In₄NP₂As (#38), neutral interstitial O (Oᵢ), supercell of 32 atoms / r2SCAN meta-GGA / greatest distance moved by any host atom 0.424 Å
Pb₂CdSe₃ (#71) / HSE06 hybrid DFT / theoretical E_gap 0.75 eV
MnPdTe2 (R3m), sheet, 3 layers / HSE06 hybrid DFT / near-Fermi-level density of states (DOS, window half-width ≈ 0.2 eV) 0.359 states/eV per atom / spin polarization near the Fermi level 24.62 % / maximum atom-resolved spin moment 4.351 μ_B
TaNbVN₃ (#156), C substitutional on N (C(N)) (next to 3 Nb and 3 Ta), C doping level: 8.33% / r2SCAN meta-GGA / R at 589 nm 46.34 % / real refractive index (589 nm) 4.382 / optical constant k at λ = 589 nm 1.923 / real refractive index (193 nm) 2.434 / optical constant k at λ = 193 nm 2.373
triclinic copper tungstate (#2), Nb substitutional on Cu (Nb(Cu)), substituted fraction x = 1/4 / DFT (PBEsol) (remark: not the ground state) / near-Fermi-level density of states (DOS, window half-width ≈ 0.4 eV) 0.308 states/eV per atom / M_tot per cell 0.000 μ_B / maximum atom-resolved spin moment 0.000 μ_B
lacunar spinel V₄GaSe₈ (#216), (001) surface, film thickness 10.0 Å / r2SCAN meta-GGA (remark: doubtful: the cells may differ in a second way, such as a distortion that only some of them made, so their differences needn't come from the stated change) / γ_surf 0.15 J/m²
FeSb₂O₆, slab model of the (100) surface, thickness of about 9 Å, with substitution of the outermost O by Se / r2SCAN meta-GGA / E_vac − EF 5.37 eV
Sc₂Au₃In (#164), (101̄0) surface, film thickness 12.3 Å / r2SCAN meta-GGA / nearest-neighbor distance averaged over all atoms 2.804 Å / film thickness measured between the outermost atomic centers 10.76 Å / shortest interatomic contact 2.715 Å
Ca₃CoIn₃Sn₂ (#189), Cd substitutional on Sn (Cd(Sn)), substituted fraction x = 1/6 / r2SCAN meta-GGA / energy of substitution 0.44 eV
MgZn₃SSe₃ (#8) / PET-OMAD-S (machine-learned potential) / E_f -0.84 eV per atom
ZrS₂I₂, As substitutional on S (As(S)) (site 2 of 2) in a sheet, substituted fraction x = 1/12 / r2SCAN meta-GGA / M_tot per cell 1 μ_B / maximum atom-resolved spin moment 0.185 μ_B
Al2PAs (P3m1), Si substituting for Al (site 5 of 8), 1 in 32 / HSE06 hybrid DFT / theoretical occupied-unoccupied gap 0.000 eV
HfAuCuZn (#216), (110) surface, film thickness 6.7 Å / r2SCAN meta-GGA / nearest-neighbor distance averaged over all atoms 2.682 Å / film thickness measured between the outermost atomic centers 4.574 Å / shortest interatomic contact 2.653 Å
WC-type molybdenum monocarbide, Cr substitutional on Mo (Cr(Mo)), substituted fraction x = 1/18 / r2SCAN meta-GGA / unit cell dimension a 2.901 Å / c 2.807 Å / mean dopant-site bond length (CN = 6) 2.147 Å / change in cell volume per atom -0.994 %
MnNiN₂ (#122), Al substitutional on Ni (Al(Ni)), substituted fraction x = 1/8 / r2SCAN meta-GGA / unit cell dimension a 4.287 Å / c 8.442 Å / mean dopant-site bond length (CN = 4) 1.863 Å / change in cell volume per atom 0.649 %
CoSnF₆ (#148), (101̄0) surface, film thickness 6.0 Å / HSE12 / valence band maximum below the vacuum level 9.53 eV